DFT results

Task: estimate the RPBE result for S substitution for Si at the (113) TB of C54 TiSi<sub>2</sub> (A = 0.72 nm² per solute, unit cell set with c > b > a) (remark: not checked against measurements; the fracture surfaces are metastable).
Answer: Rice-Wang change in the work of separation per solute atom (negative if embrittling) (solute left where the cleavage finds it) -1.29 eV